## triclinic In$_{4}$AlGa$_{7}$P$_{6}$As$_{6}$ in P1, no. 1
LDA results
remark: doubtful: it includes the strain energy of another functional's geometry
energy of mixing from In2Ga4P3As3 and In2Al4P3As3 in the P1 structure: 2.299 meV/atom